When AcH2 (111) (Fm-3m)/SiO2 (110) (I-42d) is calculated with r²SCAN+rVV10, the shortest interatomic distance across the interface is 1.51 Å. When P63/mmc Nb4AlC3(0001) on P63cm GdInO3(11-20) is calculated with r²SCAN+rVV10, the shortest interatomic distance across the interface is 2.08 Å and the interface dipole barrier is 1.10 eV. When VRh3 (111) (Pm-3m)/WS2 (0001) (P6_3/mmc) is calculated with r²SCAN+rVV10, the shortest interatomic distance across the interface is 2.33 Å and the interface dipole barrier is 0.48 eV. We ran r²SCAN+rVV10 on Pm-3m ScAl3(100) on R-3m CaCN2(01-12) and found that its shortest interatomic distance across the interface is 2.22 Å and its interface dipole barrier is 1.63 eV.